Simulation summary

formula & symmetry & case & functional & remark & result & lab value \\
\hline
K10N3I & P-6m2 & - & DFT-PBEsol & - & lattice constant a 10.38 Å; lattice constant c 5.434 Å; density 1.834 g/cm³; mean distance to the nearest neighbour 2.885 Å; shortest distance from I to its first shell of neighbours 3.969 Å; longest distance from I to its first shell of neighbours 3.969 Å & - \\
InF2 & - & 2D sheet & DFT-PBE & doubtful & lattice constant a 3.688 Å & - \\
B20 CoSi & - & under biaxial strain of +1% in the (111) plane & DFT-PBE & - & lattice constant a 4.448 Å; density 6.568 g/cm³; mean distance to the nearest neighbour 2.324 Å; shortest distance from Si to its first shell of neighbours 2.302 Å; longest distance from Si to its first shell of neighbours 2.773 Å; strain normal to the (111) plane -0.703 % & unstrained CoSi (FeSi type (B20), P213): a = 4.44 Å; unstrained CoSi (FeSi type, P213): density 6.506 g/cm³ \\
ScGa2AlO6 & R3 & under biaxial strain of -0.75% in the (0001) plane & DFT-PBEsol & - & lattice constant a 5.004 Å; lattice constant c 13.49 Å; density 5.234 g/cm³; mean distance to the nearest neighbour 1.916 Å; shortest distance from Ga to its first shell of neighbours 1.916 Å; longest distance from Ga to its first shell of neighbours 2.086 Å & - \\
RbBaCrO3 & Cmce & - & PBE+U & - & lattice constant a 5.962 Å; lattice constant b 11.77 Å; lattice constant c 13.18 Å & - \\
Ga2AlSb3 & P3m1 & - & DFT-PBE & - & lattice constant a 4.400 Å; lattice constant c 21.52 Å; density 4.896 g/cm³; mean distance to the nearest neighbour 2.690 Å & - \\
Ge2InSbTe5 & P-3m1 & under biaxial strain of +0.8% in the (0001) plane & rev-vdW-DF2 & - & lattice constant a 4.267 Å; lattice constant c 34.32 Å; density 6.260 g/cm³; mean distance to the nearest neighbour 2.939 Å; shortest distance from In to its first shell of neighbours 2.944 Å; longest distance from In to its first shell of neighbours 3.116 Å & unstrained Ge2InSbTe5 (trigonal, P-3m1): density 6.4356 g/cm³ (X-ray density from lattice parameters) \\
SnGe2O6 & C2 & - & DFT-PBEsol & - & lattice constant a 9.093 Å; lattice constant b 4.937 Å; lattice constant c 5.880 Å; density 4.529 g/cm³; mean distance to the nearest neighbour 1.788 Å; β of the conventional cell 90.15 ° & - \\
MgPbSSe & P3m1 & - & DFT-PBEsol & - & lattice constant a 4.270 Å; lattice constant c 7.605 Å; density 4.735 g/cm³; mean distance to the nearest neighbour 2.575 Å & - \\
Cd3HgSe2Te2 & Pmm2 & under biaxial strain of -3% in the (001) plane & DFT (LDA) & - & lattice constant a 4.291 Å; lattice constant b 4.295 Å; lattice constant c 12.92 Å; density 6.632 g/cm³; mean distance to the nearest neighbour 2.668 Å; shortest distance from Te to its first shell of neighbours 2.750 Å & - \\
PdNiIn3 & P3m1 & uniaxial strain ∥ [0001]: -1.5% & DFT-PBEsol & - & lattice constant a 4.459 Å; lattice constant c 5.344 Å; density 9.195 g/cm³; mean distance to the nearest neighbour 2.660 Å; shortest distance from In to its first shell of neighbours 2.652 Å; longest distance from In to its first shell of neighbours 3.289 Å & - \\
Co3AlB2 & P6422 & - & DFT-PBE & - & lattice constant a 4.770 Å; lattice constant c 8.704 Å & - \\
NaMnO2 & P-1 & uniaxial strain ∥ [001]: +0.5% & DFT-PBE & - & lattice constant a 2.851 Å; lattice constant b 3.259 Å; lattice constant c 5.603 Å; density 4.043 g/cm³; mean distance to the nearest neighbour 2.031 Å; shortest distance from O to its first shell of neighbours 1.918 Å & unstrained NaMnO2 (β, Pmmn): density 4.2 g/cm³ \\
ZrSnS2Se2 & P3m1 & uniaxial strain ∥ [1-100]: +2% & PBE+D3(BJ) & - & lattice constant a 3.771 Å; lattice constant c 11.74 Å; density 5.022 g/cm³; mean distance to the nearest neighbour 2.619 Å; shortest distance from Sn to its first shell of neighbours 2.600 Å; longest distance from Sn to its first shell of neighbours 2.714 Å & - \\
HfTi3Si4 & Pm & - & DFT-PBE & - & lattice constant a 5.079 Å; lattice constant b 3.681 Å; lattice constant c 6.641 Å; density 5.810 g/cm³; mean distance to the nearest neighbour 2.513 Å; β of the conventional cell 90.51 ° & - \\
HfGeSi2O8 & P3m1 & - & DFT-r2SCAN & - & lattice constant a 5.557 Å; lattice constant c 9.284 Å; density 2.911 g/cm³; mean distance to the nearest neighbour 1.653 Å & - \\
Ta5Nb5Si6 & I-4 & under biaxial strain of +2.4% in the (001) plane & DFT-PBE & - & lattice constant a 6.734 Å; lattice constant c 11.72 Å; density 9.607 g/cm³; mean distance to the nearest neighbour 2.605 Å; shortest distance from Nb to its first shell of neighbours 2.608 Å; longest distance from Nb to its first shell of neighbours 3.275 Å & - \\
SiC & P3m1 & - & DFT-PBEsol & - & lattice constant a 3.078 Å; lattice constant c 12.59 Å; density 3.222 g/cm³; mean distance to the nearest neighbour 1.885 Å; shortest distance from C to its first shell of neighbours 1.884 Å; longest distance from C to its first shell of neighbours 1.893 Å & SiC (phase not stated): density 3.2 g/cm³ (fibre) \\
Ta3W2Cr3N4 & P4mm & under 2 GPa & DFT-PBE & - & lattice constant a 3.020 Å; lattice constant c 14.96 Å; density 13.66 g/cm³; mean distance to the nearest neighbour 2.106 Å; shortest distance from N to its first shell of neighbours 1.996 Å; longest distance from N to its first shell of neighbours 2.302 Å & - \\
GaAl3N4 & P-4m2 & under 20 GPa & DFT-PBEsol & - & lattice constant a 3.034 Å; lattice constant c 8.539 Å; density 4.365 g/cm³; mean distance to the nearest neighbour 1.848 Å; shortest distance from N to its first shell of neighbours 1.840 Å; longest distance from N to its first shell of neighbours 1.890 Å & - \\
TaWN2 & Imm2 & under biaxial strain of +1.5% in the (001) plane & DFT-PBE & - & lattice constant a 2.968 Å; lattice constant b 5.863 Å; lattice constant c 4.997 Å; density 15.00 g/cm³; mean distance to the nearest neighbour 2.214 Å; shortest distance from Ta to its first shell of neighbours 2.232 Å & - \\
InBSb2 & P3m1 & - & DFT-PBEsol & - & lattice constant a 4.037 Å; lattice constant c 7.142 Å; density 6.080 g/cm³; mean distance to the nearest neighbour 2.424 Å; shortest distance from Sb to its first shell of neighbours 2.275 Å; longest distance from Sb to its first shell of neighbours 2.424 Å & - \\
CdHgZn2S4 & Cm & -3.6% biaxial strain in the (010) plane & DFT-r2SCAN & - & lattice constant a 14.37 Å; lattice constant b 4.139 Å; lattice constant c 6.617 Å; density 5.439 g/cm³; mean distance to the nearest neighbour 2.355 Å; shortest distance from Hg to its first shell of neighbours 2.490 Å & - \\
Sc3GaN4 & Pm & - & DFT-PBE & - & lattice constant a 4.543 Å; lattice constant b 3.622 Å; lattice constant c 6.363 Å; density 4.133 g/cm³; mean distance to the nearest neighbour 2.080 Å; β of the conventional cell 90.02 ° & - \\